First-principles data

r2SCAN+D3(BJ)-ATM+SOC predicts that tetragonal Si4 Ta3 Te4 Zr1 in I4mm has a volume of 21.4 A^3/atom.
vdW-DF3-opt2 predicts that BaO3 in Aea2 has a volume of 16.8 A^3/atom.